Calculated properties

Q: What does ωB97M-V/SMD//B3LYP-D4 with no outer waters give for aqueous [Ga(C2H3N3)(H2O)5]³⁺ (octahedral, singlet, ligand bound by 1 ring N, protonated at ring N; ligand, in any protonation state: 1,2,3-triazole)?
A: The WBI between Ga and the donor N atom in the ligand ring is 0.46, the Ga–Ow Wiberg bond index (min) is 0.39 and the largest Wiberg index between gallium and any aqua ligand is 0.40.